crystal & space group & case & theory & remark & result \\
\hline
α-quartz germania & - & Ag incorporated on the Ge sublattice, growth conditions chosen to minimise the dopant's formation energy, chemical potentials of 0 eV (Ag) and -3.08 eV (Ge) referenced to the elements & r2SCAN with HSE06 band edges & not converged with the cell's size; an unsure finite-size correction; not checked against measurements & formation energy with Fermi level at valence band top (charge +4) 0.45 eV \\
cubic STO & Pm-3m, cubic & Co incorporated on the Sr sublattice, atoms exchanged with reservoirs of the pure elements & HSE06 hybrid DFT & not converged with the cell's size; a hybrid suits this metal reservoir poorly; not checked against measurements & formation energy with Fermi level at valence band top (charge +3) 3.28 eV \\
Si2CN4 & Aea2 & Cr on C's site, with chemical potentials relative to the elements of -1.75 eV for Cr and 0 eV for C & r2SCAN with HSE06 band edges & the host itself is unstable; the chemical potentials are unsure; not converged with the cell's size; an unsure finite-size correction; not checked against measurements & formation energy with Fermi level at valence band top (charge -3) 17.16 eV; formation energy with Fermi level at valence band top (charge -4) 23.17 eV \\
Al2SbAs & P-4m2 & interstitial Ag, an ordered alloy, in the growth that favours it most, with chemical potentials relative to the elements of 0 eV for Ag & r2SCAN+rVV10 with HSE06 band edges + a hydrogenic model with r2SCAN's band mass & a lower state may be missing; not checked against measurements & formation energy with Fermi level at valence band top (charge 0) 1.88 eV \\
ordered GeSe0.75S0.25 & P-1, triclinic & Si incorporated on the Se sublattice, ordered alloy, site 2i, nearest neighbors Ge ×3, mean distance 2.57 Å, μ set to pure-element values & HSE06 hybrid DFT & not checked against measurements & formation energy with Fermi level at valence band top (charge -2) 3.83 eV \\
ordered Ga0.5Al0.5Sb & P-4m2, tetragonal & Zn incorporated on the Ga sublattice, ordered alloy, at the chemical-potential limit that minimizes the defect formation energy, μ_Zn = 0 eV and μ_Ga = -0.3 eV referenced to the elements & r2SCAN+rVV10 with HSE06 band edges + a hydrogenic model with r2SCAN's band mass & not checked against measurements & formation energy with Fermi level at valence band top (charge 0) 0.51 eV \\
zircon-type hafnium orthosilicate & - & Pb incorporated on the Hf sublattice, growth conditions chosen to minimise the dopant's formation energy, chemical potentials of -1.69 eV (Pb) and -9.45 eV (Hf) referenced to the elements & r2SCAN with HSE06 band edges & not checked against measurements & formation energy with Fermi level at valence band top (charge 0) 1.81 eV; formation energy with Fermi level at valence band top (charge -1) 5.35 eV; formation energy with Fermi level at valence band top (charge -2) 9.04 eV; formation energy with Fermi level in mid gap 1.72 eV \\
rhombohedral BaTiO3 & R3m & Pb on Ba's site, in the growth that favours it most, with chemical potentials relative to the elements of 0 eV for Pb and -4.3 eV for Ba & r2SCAN with HSE06 band edges & not checked against measurements & formation energy with Fermi level at valence band top (charge +2) -1.09 eV; formation energy with Fermi level at valence band top (charge 0) 0.10 eV; formation energy with Fermi level in mid gap 0.10 eV \\
YAG (yttrium aluminum garnet) & Ia-3d, cubic & Gd incorporated on the Al sublattice, site 16a, first shell 6 × O at 1.92 Å on average, in the dopant's best-case growth limit, with Gd at -7.87 eV and Al at -6.85 eV versus their elemental reference phases & r2SCAN with HSE06 band edges & the guest's 4f shell is frozen; not checked against measurements & formation energy with Fermi level at valence band top (charge 0) 1.63 eV; formation energy with Fermi level in mid gap 1.63 eV \\
HfZrO4 & P21 & Y on Zr's site, an ordered alloy, in the growth that favours it most, with chemical potentials relative to the elements of -8.3 eV for Y and -9.04 eV for Zr & r2SCAN with HSE06 band edges & not checked against measurements & formation energy with Fermi level at valence band top (charge +1) 1.13 eV \\
rhombohedral bismuth(III) telluride & R-3m, rhombohedral & S incorporated on the Te sublattice, Wyckoff site 6c, coordinated by 3 Bi and 2 Te at an average distance of 3.36 Å, under the growth conditions most favorable for the defect, Δμ_S = -0.35 eV and Δμ_Te = 0 eV relative to the elements & r2SCAN+rVV10 with HSE06 band edges & not checked against measurements & formation energy with Fermi level at valence band top (charge +2) 0.94 eV; formation energy with Fermi level at valence band top (charge 0) 0.35 eV; formation energy with Fermi level in mid gap 0.35 eV \\
Zn2SnO4 & P4122 & interstitial As, in the growth that favours it most, with chemical potentials relative to the elements of 0 eV for As & r2SCAN with HSE06 band edges + a hydrogenic model with r2SCAN's band mass & a lower state may be missing; not checked against measurements & formation energy with Fermi level at valence band top (charge 0) 5.33 eV \\
rhombohedral Bi2Se3 & R-3m & interstitial Ni, in the growth that favours it most, with chemical potentials relative to the elements of -0.07 eV for Ni & r2SCAN+rVV10 with HSE06 band edges & a lower state may be missing; not checked against measurements & formation energy with Fermi level at valence band top (charge +2) -0.28 eV; formation energy with Fermi level at valence band top (charge +1) 0.30 eV; formation energy with Fermi level at valence band top (charge 0) 0.98 eV; formation energy with Fermi level in mid gap 0.53 eV \\
ordered Ga0.125Al0.875N & Cm, monoclinic & C incorporated on the N sublattice, chemically ordered alloy, host site 2a with 3 Al/1 Ga coordination, d_avg = 1.91 Å, Δμ = 0 relative to the pure elements & HSE06 hybrid DFT & not checked against measurements & formation energy with Fermi level at valence band top (charge +3) 3.83 eV \\
ordered Mg0.5Zn0.5Se & P-4m2, tetragonal & Y incorporated on the Mg sublattice, ordered alloy, at the chemical-potential limit that minimizes the defect formation energy, μ_Y = -3 eV and μ_Mg = -1.29 eV referenced to the elements & r2SCAN+rVV10 with HSE06 band edges & not checked against measurements & formation energy with Fermi level at valence band top (charge +1) -0.68 eV; formation energy with Fermi level at valence band top (charge -1) 5.41 eV; formation energy with Fermi level in mid gap 0.80 eV \\
fluorite calcium fluoride & - & C incorporated on the F sublattice, atoms exchanged with reservoirs of the pure elements & HSE06 hybrid DFT & an unsure finite-size correction; not checked against measurements & formation energy with Fermi level at valence band top (charge +5) -6.84 eV \\